DFT results

sodium and yttrium co-doped ZnO, rocksalt phase, at 8.33% and 8.33% of the cation sites, respectively (stress-free, one quasi-random Zn40Na4Y4O48 cell) was studied in LDA (remark: not checked against measurements), where its unit-cell edge length a equals 4.289 Å.
Within r2SCAN+rVV10, layered hexagonal GaN doped with 8.33 cat% In, held flat (clamped to the wurtzite phase's (0001) plane at +3% biaxial strain, one quasi-random Ga44In4N48 cell) (remark: not checked against measurements) is found to have a unit-cell edge length a of 3.303 Å and a c lattice parameter of 4.816 Å.
Within PBEsol, layered hexagonal Zn0.67Mg0.33O, held flat, with Ge substituted on 4.17% of cation sites and 4.17% of cation sites left vacant for charge compensation (stress-free, one quasi-random Zn28Mg16Ge2O48 cell) (remark: not checked against measurements) is found to have a unit-cell edge length a of 3.443 Å and a c lattice parameter of 4.339 Å.
layered hexagonal (held flat) GaN with Ca on 16.7% of the cation sites and Hf on 16.7% of the cation sites (clamped to the wurtzite phase's (0001) plane at 0% biaxial strain, one quasi-random Ga32Ca8Hf8N48 cell) was studied in r²SCAN (remark: not checked against measurements), where its unit-cell edge length a equals 3.355 Å and its c lattice parameter equals 5.073 Å.